Calculated properties

DFT-PBEsol predicts that CSi3 (Imm2) has a mean atomic volume of 15 Å3/atom.
DFT-PBEsol gives low quartz (silica) (remark: doubtful: it includes the strain energy of another functional's geometry) an E − E(P63/mmc) of -48.33 meV atom⁻¹.
DFT-PBEsol gives Mn6O (P-31m) a crystal density of 8.351 g/cm3, an average distance from each atom to its closest neighbor of 1.923 Å, a lattice parameter a of 4.498 Å, a length of lattice vector c of 3.922 Å and an average Mn-site bond length (first coordination sphere) of 1.923 Å.
DFT-PBE predicts that cesium niobate (P4mm) has a lowest q = 0 optical phonon frequency ν_opt (minus sign if imaginary) of 79.95 cm⁻¹.
DFT-PBEsol predicts that Nb2W3 (Fmmm) (+1.5% biaxial strain in the (001) plane) has a D(E) averaged from about 0.2 eV below to about 0.2 eV above E_F of 0.530 states/eV per atom, a strain energy of 8.033 meV atom⁻¹ and a mean in-plane stress σ_∥ (positive = tensile) of 5.422 GPa.
DFT-PBE predicts that Ge8SSe7 (Pm) (+1.5% biaxial strain in the (001) plane) has a hole effective mass (harmonic mean over directions) of 0.434 m₀.
SevenNet-l3i5 (machine-learned potential) predicts that Lu3In2As5 (C2/m) has a mean atomic volume of 24 Å3/atom.
DFT-PBEsol predicts that Cd2SeTe (P-4m2) has a mean atomic volume of 31 Å3/atom.
HSE06@PBE predicts that YLuAl2O6 (Pmma) has a theoretical band gap of 6.4 eV.
DFT-PBEsol gives a two-dimensional (2D) nanosheet of SnBiSbTe4 an ionization potential of 5.0 eV.
DFT-PBE gives marcasite-type RuSb2 (Pnnm) (+1.5% biaxial strain in the (100) plane) a strain energy of 6.089 meV atom⁻¹ and a mean in-plane stress σ_∥ (positive = tensile) of 2.853 GPa.
PBE+D3(BJ) predicts that InGa3Te4 (P3m1) (+1% biaxial strain in the (0001) plane) has a lattice parameter a of 4.165 Å, a length of lattice vector c of 16.81 Å, a crystal density of 5.487 g/cm3, an average distance from each atom to its closest neighbor of 2.634 Å, a shortest bond length from Ga to its first coordination sphere of 2.454 Å and a longest Ga–X distance (X = first-shell neighbor) of 2.710 Å.